Simulation summary

crystal & symmetry & method & mean bond length between the Fe site and its 8 nearest neighbours [Å] \\
\hline
monoclinic intermetallic ScFeMo4 & C2/m & r2SCAN meta-GGA & 2.750 \\